Q: What does r²SCAN+rVV10 give for a single quintuple layer of Al$_2$S$_2$Se in the α-In$_2$Se$_3$ type with S-Al-S-Al-Se atomic sheets from the bottom (uniform switching at fixed lattice from fourfold-below, sixfold-above, s = path length summed over all atoms, polar form having its fourfold metal below) (remark: not checked against measurements)?
A: The energy relative to the starting structure at path length s = 4.45 Å is 58.6 meV per 5-atom cell.